| crystal | symmetry | case | method | remark | electron affinity [eV] |
|---|---|---|---|---|---|
| α-PbCl2-type MnF2 (001) | - | 6.9 Å slab | HSE06 | not the ground state | 3.02 |
| Sn2ZrF8 | C2/m | two-dimensional crystal, 2L | LDA | - | 2.68 |
| ordered Ga0.5Al0.5Bi (11-20) | R3m | 11.2 Å slab | N12 | - | 3.74 |
| SbAt3 | R-3 | two-dimensional crystal, 3L | optB88-vdW | - | 4.35 |
| CuAsSe2 | Pna21 | (100) surface, 7.6 Å film | EV93 | - | 4.11 |
| CdSn5Se6 (010) | C2/m | 18.8 Å slab | LAK | - | 4.04 |
| Mg2NF | I41/amd | (001) surface, 5.0 Å film | r2SCAN | - | 2.06 |
| orthorhombic LaVO3 (100) | - | 8.2 Å slab | HSE06 | not the ground state; doubtful | 2.31 |
| BaSn2O3 (110) | C2/c | 5.0 Å slab | HSE06 | - | 2.59 |
| ordered Cd0.8Zn0.2S (100) | Imm2 | 6.1 Å slab | PBEsol | - | 4.05 |
| ordered In0.8Ga0.2As (100) | I-4m2 | 6.4 Å slab | LDA | - | 4.66 |
| AlBNP (11-20) | P3m1 | 9.5 Å slab | WC | - | 3.49 |